Formula & Space group & Theory & Result & experiment \\
\hline
Hf3CBi & Cmcm, No. 63 & DFT (r2SCAN) & crystallographic density D_x 13.36 g/cm3; formation energy with respect to competing phases 0 meV per atom; cohesive energy 6.38 eV per atom; electronic density of states at the Fermi level N(E_F) 0.41 per eV per atom & - \\
Ge7Sb2Se10 & Cm, No. 8 & r2SCAN+rVV10 & crystallographic density D_x 5.66 g/cm3; formation energy with respect to competing phases 49 meV per atom; cohesive energy 3.42 eV per atom & - \\
SrCaAu2Bi & Amm2, No. 38 & DFT (r2SCAN) & crystallographic density D_x 8.99 g/cm3; cohesive energy 3.46 eV per atom; electronic density of states at the Fermi level N(E_F) 0.265 per eV per atom & - \\
H8Si7O3F6 & P1, No. 1 & r2SCAN+rVV10 & crystallographic density D_x 1.73 g/cm3; formation energy with respect to competing phases 27 meV per atom; cohesive energy 4.37 eV per atom & - \\
CaOs4Sb12 skutterudite & - & DFT (r2SCAN) & crystallographic density D_x 9.13 g/cm3; formation energy with respect to competing phases 5 meV per atom; cohesive energy 4.00 eV per atom; electronic density of states at the Fermi level N(E_F) 0.97 per eV per atom & - \\
LiAl(CN2)2 & Pnnm, No. 58 & DFT (LDA) & crystallographic density D_x 2.50 g/cm3 & - \\
UBC & Cmcm & DFT (r2SCAN) & crystallographic density D_x 11.88 g/cm3; formation energy with respect to competing phases -41 meV per atom; cohesive energy 6.94 eV per atom; electronic density of states at the Fermi level N(E_F) 0.54 per eV per atom & - \\
CaSn2F6 & Fmm2 & r2SCAN+rVV10 & crystallographic density D_x 4.59 g/cm3; formation energy with respect to competing phases 41 meV per atom; cohesive energy 4.63 eV per atom & - \\
potassium cyanide & Pmmn, No. 59 & DFT (r2SCAN) & crystallographic density D_x 1.60 g/cm3; formation energy with respect to competing phases 121 meV per atom; cohesive energy 4.79 eV per atom & KCN (cubic, Fm-3m): density 1.52 g/cm³ (298 K) \\
Bi2InSe4I & P3m1 & r2SCAN+rVV10 & crystallographic density D_x 6.78 g/cm3; cohesive energy 3.02 eV per atom & - \\
Lu5YNiCu3 & P4mm, No. 99 & DFT (r2SCAN) & crystallographic density D_x 9.53 g/cm3; cohesive energy 4.44 eV per atom; electronic density of states at the Fermi level N(E_F) 0.737 per eV per atom & - \\
cesium arsenate & Pnma, No. 62 & r2SCAN+rVV10 & crystallographic density D_x 4.88 g/cm3; formation energy with respect to competing phases -182 meV per atom; cohesive energy 4.02 eV per atom & - \\
K5V3F20 & P21/c, No. 14 & r2SCAN+rVV10 & crystallographic density D_x 3.13 g/cm3; formation energy with respect to competing phases 27 meV per atom; cohesive energy 4.40 eV per atom & - \\
Na2NbWO5N & Pc, No. 7 & r2SCAN+rVV10 & crystallographic density D_x 5.95 g/cm3; formation energy with respect to competing phases 21 meV per atom; cohesive energy 5.91 eV per atom & - \\
LaAu3CdIn3 & Pmm2, No. 25 & DFT (r2SCAN) & crystallographic density D_x 10.40 g/cm3; cohesive energy 3.34 eV per atom; electronic density of states at the Fermi level N(E_F) 0.424 per eV per atom & - \\
double perovskite Cs2BiInBr6 & - & r2SCAN+rVV10 & crystallographic density D_x 4.47 g/cm3; formation energy with respect to competing phases 72 meV per atom; cohesive energy 2.90 eV per atom & - \\
CaMn2N2 & P-3m1, No. 164 & r2SCAN+rVV10 & crystallographic density D_x 4.74 g/cm3; cohesive energy 4.53 eV per atom & - \\
LiRuSi & P4/nmm, No. 129 & DFT (r2SCAN) & crystallographic density D_x 4.43 g/cm3; cohesive energy 4.59 eV per atom; electronic density of states at the Fermi level N(E_F) 0.38 per eV per atom & - \\
BaSn4P5 & R-3m, No. 166 & DFT (r2SCAN) & crystallographic density D_x 5.47 g/cm3; formation energy with respect to competing phases 131 meV per atom; cohesive energy 3.43 eV per atom; electronic density of states at the Fermi level N(E_F) 0.24 per eV per atom & - \\
ZrAsTe & Immm & DFT (r2SCAN) & crystallographic density D_x 6.74 g/cm3; formation energy with respect to competing phases -4 meV per atom; cohesive energy 4.63 eV per atom; electronic density of states at the Fermi level N(E_F) 0.12 per eV per atom & - \\
Zr5Sb3I & P63/mcm, No. 193 & r2SCAN+rVV10 & crystallographic density D_x 7.77 g/cm3; formation energy with respect to competing phases 255 meV per atom; cohesive energy 5.04 eV per atom; electronic density of states at the Fermi level N(E_F) 0.49 per eV per atom & - \\
Na2CdGeO4 & Pc, No. 7 & DFT (r2SCAN) & crystallographic density D_x 4.21 g/cm3; formation energy with respect to competing phases 0 meV per atom; cohesive energy 4.08 eV per atom & - \\
Zn2GaSbSe2 & P3m1, No. 156 & r2SCAN+rVV10 & crystallographic density D_x 5.41 g/cm3; formation energy with respect to competing phases 56 meV per atom; cohesive energy 3.00 eV per atom & - \\
Bi2GeTeSe3 & R3m, No. 160 & r2SCAN+rVV10 & crystallographic density D_x 7.16 g/cm3; formation energy with respect to competing phases 34 meV per atom; cohesive energy 3.14 eV per atom & - \\